DFT results

bare NiSi(010), in the setting Pnma, whose b is the shortest axis, surface Ni atom (bonded to 6 Si, and to Nb of the adsorbate; 1.3 Å below the adsorbate-free surface's top heavy atom; one of 2 alike) beside reacted NbCl5 (split into Cl3Nb (on Ni and Si), Cl (on Si) and Cl (on Ni and Si)), coverage 0.89 per nm²
functional: PBEsol ΔSCF on r2SCAN+rVV10 geometries
remark: its lab check passed, but had no case like this; the thin slab distorts; the surface is metastable, as it has a lower form; other products may be lower
Ni 2p3/2 BE shift from the substrate signal: -0.56 eV